PBEsol ΔSCF on r²SCAN geometries gives a zirconium–calcium defect pair (Zr<sub>Ga</sub>–Ca<sub>Ga</sub>) in monoclinic gallium(III) oxide (charge 0, on the Ga site with 6 O at 1.94 to 2.07 Å, atom: Zr with 6 O at 1.96 to 2.19 Å, part of the defect) (remark: such values missed their lab check, which had only other elements) a Zr 3d core-level shift with respect to Zr_Ga in the +1 charge state of -0.60 eV.